Calculated properties

Crystal  Space group  Case  Functional  IP [eV]  experiment
hafnium(IV) oxide  P4_2/nmc  (100) slab, 5.3 Å film  rSCAN  4.99  -
corundum-type diindium trioxide  R-3c  (0001) slab, 7.3 Å film  rVV10  6.62  In2O3 (Ia-3): ionisation energy 8.15 eV
Al1 As2 B1  R3m  (11-20) slab, 7.4 Å film  revPBE+D3(BJ)  5.03  -
Cd1 Mg2 S5 Zn2  R3m  (11-20) slab, 3.9 Å film  DFT-PBEsol  6.15  -
Al1 In3 N4  P3m1  (11-20) slab, 8.6 Å film  DFT-PBEsol  5.38  -
Al1 O6 Sc1 Y2  P-6m2  (11-20) slab, 7.1 Å film  DFT-PBEsol  5.12  -
Ge1 N4 Si2  P2_1/m  (001) slab, 13.6 Å film  DFT-PBEsol  7.28  -
Li2NbBiO6  R-3  (11-20) surface, 7.8 Å film  BLYP  6.80  -